Simulation summary

According to r2SCAN+rVV10, the band of the O-H stretch of weakly hydrogen-bonded OH bonded to Si (the lower in wavenumber of 2 such; 2 modes per cell) at the reacting site before the step O-H* + SiMe3(OEt) → O-SiMe2(OEt)* + CH4 on α-cristobalite SiO2(101) with 4.9 single silanols per nm² (1.6 nm² cell) (remark: not checked against measurements) has an IR band intensity per simulation cell (electric field along the surface normal) of 36 km/mol.
At the r2SCAN+rVV10 level, the band of the antisymmetric C-H stretch of CH3 bonded to In (4 modes per cell) at the reacting site after the step InMe3 → InMe2* + Me* on bare ruthenium (0001) substrate (1.0 nm² cell) (remark: not checked against measurements; the product may have lower forms) shows an IR band intensity per simulation cell (electric field along the surface normal) of 9.7 km/mol.
According to DFT-PBEsol, the band of the bend of NH bonded to two Si (the lower in wavenumber of 2 such; one mode per cell) at the reacting site after the step N-H* + N-Hf(NH2)3* → (N)2Hf(NH2)2* + NH3 (earlier: HfCl4 binds at N-H and loses Cl as HCl, then NH3 replaces the grafted group's Cl with NH2, releasing HCl (three times)) on β-Si3N4(0001) with 6.0 NH2 and 6.0 NH per nm² (1.5 nm² cell) (remark: not checked against measurements; the product may have lower forms; less sure, as it couples to atoms that were held) has an IR band intensity per simulation cell (electric field along the surface normal) of 0.3 km/mol.
At the r2SCAN+rVV10 level, the band of the N-H stretch of weakly hydrogen-bonded NH bonded to Mo and Si (one mode per cell) at the reacting site after the step N-H* + MoO2Cl2 → N-MoO2Cl* + HCl on Si(100)-(2×1) with coadsorbed NH2 and H (one pair per dimer, all NH2 along one edge of the dimer row) (1.2 nm² cell) (remark: not checked against measurements; the product may have lower forms) shows an IR band intensity per simulation cell (electric field along the surface normal) of 5.8 km/mol.
According to DFT-PBEsol, the band of the bend of GeH bonded to Ge and two Si (the lower in wavenumber of 2 such; one mode per cell) at the reacting site after the step O-H* + MoO2Cl2 → O-MoO2Cl* + HCl on Si0.5Ge0.5(100) with OH on the Si atom and H on the Ge atom of every dimer, alternating sides along the row (1.2 nm² cell) (remark: not checked against measurements; one random arrangement of the alloy; the product may have lower forms; rough, from few k-points) has an in-plane infrared intensity Ix + Iy per cell of 470 km/mol.
According to DFT-PBEsol, the band of the symmetric Ru-C stretch of CH bonded to two C and Ru (one mode per cell) at the reacting site after the step O-H* + RuCp2 → O-Ru(C5H5)* + CpH on hydroxylated α-Al2O3(0001), with 15.3 bridging OH per nm² (1.4 nm² cell) (remark: not checked against measurements; the product may have lower forms; less sure, as it couples to atoms that were held) has an IR band intensity per simulation cell (electric field along the surface normal) of 3.8 km/mol.
At the DFT-PBEsol level, the band of the antisymmetric C-H stretch of CH3 bonded to Al (4 modes per cell) at the reacting site after the step O-H* + AlMe3 → O-AlMe2* + CH4 on amorphous InGaZnO4 with 6.9 OH per nm² (1.2 nm² cell) (remark: not checked against measurements; one small patch, and a learned potential made the glass; the product may have lower forms; rough, from few k-points) shows an in-plane infrared intensity Ix + Iy per cell of 73 km/mol.
At the r2SCAN+rVV10 level, the band of the umbrella of CH3 bonded to N (6 modes per cell) at the reacting site after the step S-H* + Hf(NMe2)4 → S-Hf(NMe2)3* + HNMe2 on Ge(100)-(2×1) with coadsorbed SH and H (one pair per dimer, all SH along one edge of the dimer row) (1.3 nm² cell) (remark: not checked against measurements; the product may have lower forms) shows an IR band intensity per simulation cell (electric field along the surface normal) of 4.4 km/mol.